{"formula": "Hf21C15Bi12O", "sg": "P31m", "case": "no spin", "xc": "r2SCAN meta-GGA", "atomic volume [Å3/atom]": 18.4}
{"formula": "Lu4Ni3Si3I", "sg": "Pmm2, no. 25", "xc": "r2SCAN meta-GGA", "theoretical density [g cm⁻³]": 8.29, "energy relative to competing phases [meV per atom]": 137, "crystal binding energy relative to isolated atoms [eV per atom]": 5.01, "density of states at the Fermi level [per eV per atom]": 0.54}